First-principles data

| compound | space group | method | result | experimental value |
|---|---|---|---|---|
| rhombohedral CsICl2 | R-3m | optB86b-vdW | crystallographic density Dx 3.98 g cm⁻³; ΔE vs. competing phases -46 meV/atom | density 3.86 g/cm³ |
| KCa(CO3)F | P-6m2 | r2SCAN | crystallographic density Dx 2.64 g cm⁻³; ΔE vs. competing phases 0 meV/atom; crystal binding energy relative to isolated atoms 5.47 eV per atom | - |
| YAgAl2 | Cmcm | r2SCAN | crystallographic density Dx 5.28 g cm⁻³; ΔE vs. competing phases 48 meV/atom; crystal binding energy relative to isolated atoms 3.97 eV per atom; density of states at the Fermi level 0.39 per eV per atom | - |
| orthorhombic Sr4Rh | Cmce | r²SCAN+rVV10 | crystallographic density Dx 3.43 g cm⁻³; ΔE vs. competing phases 8 meV/atom; crystal binding energy relative to isolated atoms 2.85 eV per atom; density of states at the Fermi level 0.69 per eV per atom | - |